At the a collision-limit estimate on PBE0-D3(BJ) level, the gas-phase reaction Hf(NMe2)3 → Hf(NMe2)2 + NMe2 (remark: not checked against measurements) shows a common logarithm of an upper bound on the high-pressure-limit rate constant in s⁻¹ at 200 °C of -20.3, a common logarithm of an upper bound on the high-pressure-limit rate constant in s⁻¹ at 300 °C of -13.4 and a common logarithm of an upper bound on the high-pressure-limit rate constant in s⁻¹ at 400 °C of -8.6.
At the a collision-limit estimate on CCSD(T)//PBE0-D3(BJ) level, the gas-phase reaction RuCpI(CO)2 → RuCpI(CO) + CO (remark: not checked against measurements) shows a common logarithm of an upper bound on the high-pressure-limit rate constant in s⁻¹ at 200 °C of 0.4, a common logarithm of an upper bound on the high-pressure-limit rate constant in s⁻¹ at 300 °C of 3.5 and a common logarithm of an upper bound on the high-pressure-limit rate constant in s⁻¹ at 400 °C of 5.7.
According to a collision-limit estimate on r²SCAN-D4//PBE0-D3(BJ), the gas-phase reaction Cu(OEt) → Cu + OEt (remark: not checked against measurements) has a common logarithm of an upper bound on the high-pressure-limit rate constant in s⁻¹ at 200 °C of -10.8, a common logarithm of an upper bound on the high-pressure-limit rate constant in s⁻¹ at 300 °C of -6.0 and a common logarithm of an upper bound on the high-pressure-limit rate constant in s⁻¹ at 400 °C of -2.7.
At the a collision-limit estimate on ωB97M-V//PBE0-D3(BJ) level, the gas-phase reaction Hf(NEtMe)(OMe)3 → Hf(NEtMe)(OMe)2 + OMe (remark: not checked against measurements) shows a common logarithm of an upper bound on the high-pressure-limit rate constant in s⁻¹ at 200 °C of -34.7, a common logarithm of an upper bound on the high-pressure-limit rate constant in s⁻¹ at 300 °C of -25.3 and a common logarithm of an upper bound on the high-pressure-limit rate constant in s⁻¹ at 400 °C of -18.7.
At the a collision-limit estimate on CCSD(T)//PBE0-D3(BJ) level, the gas-phase reaction NiF2 → NiF + F (remark: not checked against measurements; the program warned about an electronic state; a large T1 diagnostic) shows a common logarithm of an upper bound on the high-pressure-limit rate constant in s⁻¹ at 200 °C of -38.9, a common logarithm of an upper bound on the high-pressure-limit rate constant in s⁻¹ at 300 °C of -29.2 and a common logarithm of an upper bound on the high-pressure-limit rate constant in s⁻¹ at 400 °C of -22.3.
At the a collision-limit estimate on PBE0-D3(BJ) level, the gas-phase reaction Cr(dmap)3 → Cr(dmap)2 + dmap (dmap: 1-dimethylamino-2-propoxo) (remark: not checked against measurements) shows a common logarithm of an upper bound on the high-pressure-limit rate constant in s⁻¹ at 200 °C of -5.7, a common logarithm of an upper bound on the high-pressure-limit rate constant in s⁻¹ at 300 °C of -0.8 and a common logarithm of an upper bound on the high-pressure-limit rate constant in s⁻¹ at 400 °C of 2.6.
At the a collision-limit estimate on ωB97M-V//PBE0-D3(BJ) level, the gas-phase reaction Zr(NH2)3(NMe2) → Zr(NH2)3 + NMe2 (remark: not checked against measurements) shows a common logarithm of an upper bound on the high-pressure-limit rate constant in s⁻¹ at 200 °C of -21.1, a common logarithm of an upper bound on the high-pressure-limit rate constant in s⁻¹ at 300 °C of -14.1 and a common logarithm of an upper bound on the high-pressure-limit rate constant in s⁻¹ at 400 °C of -9.2.
According to a collision-limit estimate on CCSD(T)//PBE0-D3(BJ), the gas-phase reaction InMe2F → InMe2 + F (remark: not checked against measurements) has a common logarithm of an upper bound on the high-pressure-limit rate constant in s⁻¹ at 200 °C of -38.8, a common logarithm of an upper bound on the high-pressure-limit rate constant in s⁻¹ at 300 °C of -29.1 and a common logarithm of an upper bound on the high-pressure-limit rate constant in s⁻¹ at 400 °C of -22.2.